Calculated properties

## reduced-density amorphous InGaZnO₄ (ρ = 5.24 g cm⁻³), In atom (bonded to 6 O; 3.47 Å from the defect) at an O vacancy holding one H (charge +1; as H on metal; the missing O was bonded to 1 Ga and 2 Zn; nearest metals Ga at 1.9 Å, Zn at 2.1 Å, Zn at 2.2 Å, Zn at 3.0 Å and Ga at 3.0 Å)
LAK on r2SCAN geometries results
remark: such values missed their lab check, which had only other elements; a learned potential made the glass; includes a lasting rearrangement of the glass
¹¹⁵In quadrupolar coupling constant C_Q: 297 MHz

## In₂O₃ in the amorphous phase, In atom (bonded to 5 O and 1 H; to 6 O without the defect; 2.25 Å from the defect) at an O vacancy holding two H (charge +2; as one H on metal and a hydroxyl; the missing O was bonded to 4 In; nearest metals In at 2.0 Å, In at 2.3 Å, In at 2.4 Å, In at 3.0 Å and In at 3.7 Å)
DFT (r2SCAN) results
remark: such values missed their lab check, which had only other elements; a learned potential made the glass; the sign means little, as η is near 1
¹¹⁵In quadrupolar coupling constant C_Q: -259 MHz
EFG asymmetry parameter η: 0.92

## amorphous phase of In-Ga-Zn-O with 2:1:1 cation stoichiometry, In atom (bonded to 5 O; 3.14 Å from the defect) at interstitial H (charge -1; as a hydroxyl; nearest metals Ga at 2.4 Å, Zn at 2.6 Å, Ga at 2.6 Å, Ga at 2.6 Å and In at 2.9 Å)
HSE06 on r2SCAN geometries results
remark: such values missed their lab check, which had only other elements; a learned potential made the glass; the structure isn't a minimum in HSE06; metals trap two of the electrons, and in HSE06 such forms are almost never as stable as charge +1; includes a lasting rearrangement of the glass
¹¹⁵In quadrupolar coupling constant C_Q: -162 MHz

## amorphous In-Ga-Zn oxide (In:Ga:Zn = 4:2:3), In atom (neighbours O at 2.04, 2.07, 2.11, 2.19 and 2.34 Å; nearest metal Ga at 3.31 Å; 2.31 Å from the defect) at an O vacancy (charge +2; the missing O was bonded to 3 In; nearest metals In at 2.3 Å, In at 2.4 Å, In at 2.7 Å, Ga at 3.0 Å and Zn at 3.1 Å)
HSE06 on r2SCAN geometries results
remark: such values missed their lab check, which had only other elements; a learned potential made the glass; includes a lasting rearrangement of the glass
¹¹⁵In quadrupolar coupling constant C_Q: -385 MHz
EFG asymmetry parameter η: 0.43

## amorphous InGaO_x (In/Ga = 1/1), In atom (bonded to 5 O; 3.21 Å from the defect) at an O vacancy (charge +2; the missing O was bonded to 2 In and 1 Ga; nearest metals In at 2.1 Å, Ga at 2.5 Å, In at 2.6 Å, In at 3.2 Å and In at 3.3 Å)
LAK on r2SCAN geometries results
remark: such values missed their lab check, which had only other elements; a learned potential made the glass; includes a lasting rearrangement of the glass
¹¹⁵In quadrupolar coupling constant C_Q: 262 MHz

## amorphous In-Ga-Zn oxide (In:Ga:Zn = 2:3:1), In atom (bonded to 6 O; 3.99 Å from the defect) at interstitial H (charge -1; as a hydroxyl; nearest metals Ga at 2.3 Å, Ga at 2.4 Å, Ga at 2.5 Å, In at 2.5 Å and In at 2.8 Å)
LAK on r2SCAN geometries results
remark: such values missed their lab check, which had only other elements; a learned potential made the glass; it may ionize in a larger cell; metals trap two of the electrons, and in HSE06 such forms are almost never as stable as charge +1; the sign means little, as η is near 1
¹¹⁵In quadrupolar coupling constant C_Q: 126 MHz